When a defect pair of a substitutional antimony dopant and a substitutional zinc dopant in c-Si (charge 0, spin 1/2, about Cs symmetry, nucleus: Si with 1 Zn at 2.32 Å and 3 Si at 2.33 to 2.34 Å, 4.01 Å from the atom with the most spin) is calculated with PBEsol on HSE06 geometries (remark: probably depends on the cell's size; rough, as it's sensitive to the k-mesh; the isotropic part lacks core polarization), the ²⁹Si Fermi contact term is 5.25 MHz and the A_dip(²⁹Si) (A∥ = A_iso + 2A_dip) is -1.23 MHz.
We ran HSE06 on a defect pair of chlorine on the carbon site and an oxygen interstitial defect in 4H-SiC [P6_3mc, no. 186] (4H polytype, charge 0, spin 1/2, on the quasi-cubic site of C, about Cs symmetry, nucleus: Si with 4 C at 1.87 to 1.89 Å, 4.83 Å from the atom with the most spin, mean of 2 alike) (remark: the isotropic part lacks core polarization) and found that its ²⁹Si Fermi contact term is -27.5 MHz and its A_dip(²⁹Si) (A∥ = A_iso + 2A_dip) is -1.47 MHz.
When a nitrogen–silicon divacancy in beta-Si3N4 (charge 0, spin 1/2, on the N site with 3 Si at a mean 1.73 Å, about Cs symmetry, nucleus: Si with 4 N at 1.73 to 1.74 Å, 4.04 Å from the atom with the most spin, mean of 2 alike) is calculated with DD-PBE0 on HSE06 geometries (remark: the isotropic part lacks core polarization), the ²⁹Si Fermi contact term is -1.95 MHz and the A_dip(²⁹Si) (A∥ = A_iso + 2A_dip) is -0.54 MHz.